DFT results

With SOGGA11, we obtain for tin incorporated on the indium sublattice (Sn_In) (next to 2 P and 2 Sb) in In5P2AsSb2 (I-4m2) (1 in 25) (remark: doubtful: the k-mesh, or the interpolation on it, may be too coarse) a substitution energy of 0.49 eV.
Calculations on beryllium incorporated on the silicon sublattice (Be_Si) in Bi4Si3O12 (bismuth orthosilicate) (I-43d) (1 in 6) with LDA (remark: doubtful: it includes the strain energy of another functional's geometry) yield a substitution energy of 5.44 eV.
Calculations on rhenium incorporated on the niobium sublattice (Re_Nb) in cubic perovskite BaNbO3 (1 in 8) with PBEsol yield a substitution energy of 3.59 eV.
With vdW-DF-cx, we obtain for Pb substituting for Ga (site 1 of 2) in InGaAlP3 (Pm) (1 in 4) (remark: doubtful: it includes the strain energy of another functional's geometry) a substitution energy of 1.97 eV.
With WC, we obtain for F substituting for O (6-fold site) in RbSr2BiO5 (Immm) (1 in 20) (remark: doubtful: it includes the strain energy of another functional's geometry) a substitution energy of -1.15 eV.
With r2SCAN+rVV10, we obtain for silicon incorporated on the gallium sublattice (Si_Ga) (site 2 of 4) in In2Ga4P5As (P3m1) (1 in 16) (remark: doubtful) a substitution energy of 1.62 eV.
Calculations on hydrogen incorporated on the oxygen sublattice (H_O) (site 1 of 5) in triclinic CaGe2O5 (1 in 20) with PBEsol yield a substitution energy of 4.12 eV.
With MACE-MPA-0 (machine-learned potential), we obtain for hafnium incorporated on the iron sublattice (Hf_Fe) in L12 Ni3Fe (1 in 8) a substitution energy of -1.05 eV.
With PBEsol, we obtain for gallium incorporated on the indium sublattice (Ga_In) (8-fold site) in Ca3Zn8In3 (C2/m) (1 in 6) a substitution energy of -0.08 eV.
Calculations on gallium incorporated on the germanium sublattice (Ga_Ge) in LaTaGe (P4/nmm) (1 in 8) with r2SCAN+SOC (remark: doubtful: it includes the strain energy of another functional's geometry) yield a substitution energy of 0.86 eV.
With r2SCAN, we obtain for Cd substituting for Ti in Ruddlesden–Popper Sr3Ti2O7 (I4/mmm) (1 in 8) a substitution energy of 10.82 eV.
Calculations on La substituting for Sr in Sr2PdCu3Sn4 (C222) (1 in 6) with vdW-DF2 (remark: doubtful: it includes the strain energy of another functional's geometry) yield a substitution energy of 0.02 eV.
With HSE06, we obtain for antimony incorporated on the vanadium sublattice (Sb_V) in CV2 (P-3m1) (1 in 18) (remark: doubtful: it includes the strain energy of another functional's geometry) a substitution energy of 3.82 eV.
Calculations on molybdenum incorporated on the titanium sublattice (Mo_Ti) in Ti3AuH3 (Pm-3n) (1 in 12) with HSE06 (remark: doubtful: it includes the strain energy of another functional's geometry) yield a substitution energy of 1.21 eV.
Calculations on mercury incorporated on the gallium sublattice (Hg_Ga) (site 4 of 5) in InGa5As3Sb3 (P1) (1 in 20) with r2SCAN (remark: doubtful) yield a substitution energy of 1.20 eV.
With BEEF-vdW, we obtain for aluminum incorporated on the zinc sublattice (Al_Zn) (site 5 of 6) in Cd2Zn6S5Te3 (P3m1) (1 in 18) (remark: doubtful: it includes the strain energy of another functional's geometry) a substitution energy of 0.59 eV.
Calculations on silicon incorporated on the oxygen sublattice (Si_O) in rutile stannic oxide (1 in 16) with r2SCAN+D3(BJ)-ATM yield a substitution energy of 6.97 eV.
Calculations on bromine incorporated on the oxygen sublattice (Br_O) (6-fold site) in tetragonal strontium titanium oxide (1 in 24) with MS0 (remark: doubtful: it includes the strain energy of another functional's geometry) yield a substitution energy of 5.86 eV.
With r2SCAN, we obtain for Sr substituting for Ba in Ba2ZrFeO6 (Fm-3m) (1 in 6) (remark: doubtful: it includes the strain energy of another functional's geometry) a substitution energy of 0.01 eV.
With PBEsol, we obtain for tin incorporated on the silicon sublattice (Sn_Si) in B2 iron monosilicide (1 in 16) a substitution energy of 3.07 eV.
With HSE06, we obtain for Zr substituting for Ta (15-fold site) in Ta7Ir6 (R-3m) (1 in 28) a substitution energy of -0.24 eV.
Calculations on phosphorus incorporated on the sulfur sublattice (P_S) in SnS (tin(II) sulfide) (P21/m) (1 in 16) with PET-MAD-S 1.6 (machine-learned potential) (remark: doubtful: it includes the strain energy of another functional's geometry) yield a substitution energy of 1.44 eV.
With PET-MAD-S 1.6 (machine-learned potential), we obtain for Ir substituting for Y in Y2C3N6 (P-1) (1 in 6) a substitution energy of 8.79 eV.
With r2SCAN+D3(BJ), we obtain for Se substituting for Te (site 1 of 6) in ScBi2SbTe6 (Pm) (1 in 24) a substitution energy of -0.46 eV.
Calculations on S substituting for Cl (1-fold site) in H4Pb2CuO4Cl2 (P4mm) (1 in 4) with r2SCAN yield a substitution energy of 2.46 eV.
With MACE-MPA-0 (machine-learned potential), we obtain for H substituting for O (site 3 of 4) in Sr2GeO4 (P21/c) (1 in 16) a substitution energy of 4.06 eV.
Calculations on Te substituting for As in In6N2P3As (Cm) (1 in 4) with PET-OMat-S+D3(BJ) (machine-learned potential) yield a substitution energy of -0.38 eV.
With HSE06, we obtain for indium incorporated on the mercury sublattice (In_Hg) in Rb2NaHgF6 (Fm-3m) (1 in 4) (remark: doubtful: it includes the strain energy of another functional's geometry) a substitution energy of -7.29 eV.
With r2SCAN, we obtain for vanadium incorporated on the copper sublattice in Cu3AsS4 (P-43m) (1 in 12) a substitution energy of -1.48 eV.
Calculations on zirconium incorporated on the vanadium sublattice (Zr_V) in VCr2AlB4 (Pmmm) (1 in 4) with PBEsol yield a substitution energy of 0.95 eV.
With PET-OMat-S (machine-learned potential), we obtain for mercury incorporated on the indium sublattice (Hg_In) in Au5In (P4/mmm) (1 in 4) a substitution energy of 0.73 eV.
With PET-OMat-S (machine-learned potential), we obtain for nickel incorporated on the zinc sublattice (Ni_Zn) in CaZnIn (P31m) (1 in 9) a substitution energy of 0.29 eV.